Calculated properties

HSE06 on r²SCAN geometries run on InGaZnO4 (amorphous), O atom (bonded to 1 In, 2 Ga and 1 Zn; 3.18 Å from the defect) at an O vacancy holding one H (charge -1; as H on metal; the missing O was bonded to 2 In and 1 Zn; nearest metals In at 2.0 Å, In at 2.1 Å, Zn at 2.4 Å, Ga at 2.8 Å and Ga at 2.9 Å) (remark: such values missed their lab check; a learned potential made the glass; metals trap two of the electrons, and in HSE06 such forms are almost never as stable as charge +1) finished: quadrupole coupling C_Q of ¹⁷O = -2.86 MHz